[PET-OMat-S (machine-learned potential)] Zr₃In₂Ga₃ (space group P-6m2, No. 187): polycrystalline shear modulus in the Voigt-Reuss-Hill approximation = 26.27 GPa, E_VRH = 70.27 GPa, elastic tensor component C11 = 90.64 GPa, elastic tensor component C12 = 58.89 GPa, elastic tensor component C13 = 54.60 GPa, elastic tensor component C33 = 140.0 GPa
[PET-OMat-S (machine-learned potential)] In₂GaAsSb₂ (space group P3m1, No. 156), +1% uniaxial strain along [1-100]: V/N = 32 Å^3/atom
[HSE06@PBE] Al₄B₃P₇ (space group Cm, No. 8): theoretical E_gap = 1.6 eV
[PET-OMat-S (machine-learned potential)] K₃TaNb₂O₉ (space group P4mm, No. 99), +1.5% shear strain between [110] and [001]: shear stress = 0.955 GPa